YScAlN₃ (space group Imm2, No. 44) by PET-OMat-S+D3(BJ) (machine-learned potential) → volume 11.5 Å³/atom
KCr₃Mn₄O₁₂ (space group Im3̄, No. 204) by PBE+U → volume 10.4 Å³/atom